Computed values

With DFT-r2SCAN, we obtain for Nb3AlN2 (space group P63/mmc) a density of states within about 0.4 eV of the Fermi level of 0.572 states/eV per atom. With vdW-DF3-opt1, we obtain for Pd₇AuIn₄ (space group #187) a density of states within about 0.4 eV of the Fermi level of 0.358 states/eV per atom.